DFT results

According to LDA, TlCdCrBr6 [P312] has a maximum site-projected spin moment of 2.709 Bohr magnetons, a magnetocrystalline anisotropy energy (MAE, easy axis positive) of -0.004 meV per atom, a uniaxial magnetocrystalline anisotropy constant K_u (positive for easy axis) of -0.022 MJ/m³ and a local orbital moment on the most magnetic species of 0.015 Bohr magnetons.